Mg at a Σ3(110) twist GB in bcc Mo, 1 solute atom per 0.84 nm² by RPBE (remark: the same calculation in r2SCAN missed its lab check) → min E_seg vs. substitutional solute in bulk Mo (E_seg < 0: segregation favored) 0.05 eV